Computed values

compound	space group	system	measured	theory	result
GePb<sub>2</sub>C<sub>3</sub>	C2/m	-	-	SCAN	theoretical band gap 0.00 eV
MnS	P6<sub>3</sub>/mmc	keeping the MnSe lattice	unstrained MnS (α, Fm-3m): ordered moment 5 μB (for Mn, 4.2 K)	PBE	N(E) within ~0.2 eV of E<sub>F</sub> 0.610 states/eV per atom; average electron speed at the Fermi level 2.847 10⁵ m/s; spin polarisation of the electronic states near the Fermi level 23.30 %; highest spin moment of any atom 4.264 μB